Computed values

At the PBE+D3(BJ) level, a neutral Ga-on-As antisite in CuAu-I ordered InGaAs2 in P-4m2 (32-atom cell, from the pure elements) (remark: doubtful: it includes the strain energy of another functional's geometry) shows a formation enthalpy of 1.78 eV.

At the DFT-PBE level, a (111) film of dirubidium sulfide (≈9 Å thick, Rb → Na substitution at the outermost Rb sites) shows an electron affinity (EA) of 2.50 eV.

At the DFT-PBE level, GaAl4As5 in Imm2 (remark: doubtful) shows a conduction-band effective mass of 0.33 m_0.

At the revPBE level, the (11-20) surface of InAlPAs in R3m (thickness t = 8.2 Å) shows a calculated energy band gap of 1.41 eV.

At the DFT-PBE level, the (111) surface of Co in Fm-3m (12.2 Å film) shows a DOS within ~0.2 eV of E_F of 0.977 states/eV per atom, an electron spin polarization in an energy window around E_F of -69.56 % and a maximum spin magnetic moment on a single atom of 1.725 μ_B.

At the PET-OMAD-S+D3(BJ) (machine-learned potential) level, a sheet of antimony(III) bromide in R-3 (thickness of 3 layers) shows an energy of cleavage of 0.30 J m⁻².

At the HSE06@PBE level, CdZnTe2 in R3m shows a calculated energy band gap of 1.33 eV.

According to DFT (LDA), a neutral N vacancy (next to 4 Ga) in InGa3N2As2 in Amm2 (supercell size: 32 atoms) (remark: doubtful: the average over energy may be far from the value at the Fermi level itself, and can even change the other way) has a DOS within ~0.4 eV of E_F of 0.193 states/eV per atom.

At the hybrid DFT (HSE06) level, the (010) surface of potassium trichlorocadmate in Pnma (thickness t = 8.1 Å) shows an ionization potential of 8.11 eV.

According to DFT-PBEsol, PtPdGe2 in Pmn21 has a unit-cell parameter a of 3.652 angstrom, a b of 5.716 angstrom, a unit cell dimension c of 6.135 angstrom, a mass density of 11.59 g cm⁻³, an average nearest-neighbour interatomic distance of 2.483 angstrom and a shortest interatomic distance d_min of 2.479 angstrom.

At the DFT-PBE level, Mg3NP in Pnma shows a unit-cell parameter a of 5.923 angstrom, a b of 8.366 angstrom, a unit cell dimension c of 5.930 angstrom, a mass density of 2.665 g cm⁻³, an average nearest-neighbour interatomic distance of 2.228 angstrom and a shortest interatomic distance d_min of 2.123 angstrom.

At the DFT-PBEsol level, Na2Ga2SiGe3O12 in P1 shows a volume of 11.3 A^3/atom.